Crystal & Symmetry & System & Theory & Remark & Result \\
\hline
substitutional Ru on the Si sublattice at the Σ5 (310)/[001] STGB in fluorite CoSi$_2$ & - & Si substitutional site, 0.2 Å off the boundary plane, 1 solute/0.89 nm² & DFT-r2SCAN & not checked against measurements & segregation energy relative to a substitutional site in bulk CoSi$_2$ (negative = favorable segregation) -0.80 eV \\
HfZrO$_4$ & Pc, #7 & La–Ta complex ($\mathrm{La_{Zr}}$–$\mathrm{Ta_{Hf}}$), polar orthorhombic phase, Hf and Zr in alternate (001) planes, charge -1, spin 1/2, about C1 symmetry, nucleus: Ta with 7 O at 1.93 to 2.30 Å, part of the defect and with the most spin & DFT-HSE06 & - & spin density integrated over the atom's Voronoi cell 0.689 electrons; local s-channel spin population (PAW-sphere projection) 0.083 electrons; p-orbital spin population in the atom's PAW sphere 0.001 electrons; atomic d spin population ρ$_d$ (PAW sphere) 0.684 electrons; atomic f spin population ρ$_f$ (PAW sphere) 0.001 electrons \\
Al(CH$_3$)$_2$ on the N(CH$_3$)$_2$-modified Al$_3$Ta(110) slab (aluminum termination, initial N(CH$_3$)$_2$ surface density 3.6 per nm²) & - & A = 1.4 nm² & rev-vdW-DF2 & this method missed its lab check on clean surfaces; the layer rearranges into a higher form than its reference, and a lower one may exist & formation energy referenced to solid Al and gas-phase CH$_4$ and H$_2$ 0.84 eV; change in adsorption energy relative to the clean surface (positive = weaker binding) 0.16 eV \\
elementary step cyclo[C(O)CCH$_2$CHCHCHCHCH]* + O* -> cyclo[C(O)CCH$_2$CHCHCCHCH]* + OH* on the Rh(100) surface & - & - & harmonic transition-state theory on r²SCAN+rVV10//rev-vdW-DF2 & the same calculation in rev-vdW-DF2 missed its lab check on barriers; a lower path, on which other bonds change too, may exist & log10 k$_{fwd}$ (s⁻¹ per site, unit coverages) at 200 °C -1.4; log10 k$_{fwd}$ (s⁻¹ per site, unit coverages) at 300 °C 1.1; log10 k$_{fwd}$ (s⁻¹ per site, unit coverages) at 400 °C 2.8; base-10 logarithm of the per-site reverse rate constant in s⁻¹ at 300 °C and unit coverages -0.6 \\
regular Si-Si bond near the SiO$_2$/Si$_{0.75}$Ge$_{0.25}$(001) interface with Si$_{0.75}$Ge$_{0.25}$ strained to Si & - & 1.5 angstroms inside the Si$_{0.75}$Ge$_{0.25}$ from interface 1 & TASK & one site in one model; one charge is only metastable; the same calculation in HSE06 missed its lab check & ε(+2/0) − E$_{VBM}$, Si$_{0.75}$Ge$_{0.25}$ -1.26 eV \\
VN & P-6m2 & Cl migration by the interstitial mechanism, at rest Cl takes a site of N and pushes that atom out, in the slowest direction, within the (001) plane & r²SCAN+rVV10 + harmonic transition-state theory on rescaled r²SCAN geometries and vibrations & not checked against measurements; the lowest interstitial has a host atom off its site, which may take a high barrier to reach; in the undisturbed crystal it would dissolve less, bind to vacancies much more strongly and perhaps move faster; the small cell strains the interstitial, raising its energy; the small cell strains the saddle, raising its energy; one saddle of the network is mostly a move of host atoms, with an assumed prefactor; a lower path may have been missed; most of the impurity would be trapped at vacancies, so a measured diffusivity would be lower & log₁₀[D(100 °C)/(m² s⁻¹)] -77.2; log₁₀[D(400 °C)/(m² s⁻¹)] -45.7; log₁₀[D(800 °C)/(m² s⁻¹)] -31.1; diffusion E$_a$ (local Arrhenius slope, 400 °C) 5.23 eV; log₁₀ of the diffusivity prefactor in m²/s at 400 °C -6.6 \\
Mo(110) with 0.5 ML O in threefold hollows, (2×1) & - & one impact of a neutral 15 eV Ar atom, incident along the normal, on a line that passes 0.97 Å from Mo 0.1 Å below the top and 1.70 Å from Mo at the top, slab at 0 K, depths below the host's highest atom, negative above it & r²SCAN molecular dynamics & one trajectory, not a mean & kinetic energy (KE) of the substrate atoms at a simulation time of 1.3 fs 0.00 eV; kinetic energy (KE) of the substrate atoms at a simulation time of 8.9 fs 0.00 eV; kinetic energy (KE) of the substrate atoms at a simulation time of 16.6 fs 0.00 eV; kinetic energy (KE) of the substrate atoms at a simulation time of 24.4 fs 0.02 eV; kinetic energy (KE) of the substrate atoms at a simulation time of 33 fs 0.44 eV; kinetic energy (KE) of the substrate atoms at a simulation time of 37.4 fs 1.85 eV \\
monoclinic ZrO2 & P21/c & Cl on O's site next to interstitial F, charge +1, spin 1/2, on the O site with 3 Zr at a mean 2.09 Å, about C1 symmetry, nucleus: Zr with 7 O at 2.04 to 2.36 Å and 1 Cl at 2.92 Å, 2.18 Å from the atom with the most spin & PBEsol on HSE06 geometries & this charge is never the stable one; the isotropic part lacks core polarization & Zr-91 spin-dipolar hyperfine constant A$_{dip}$ (A∥ = A$_{iso}$ + 2A_dip) 0.37 MHz \\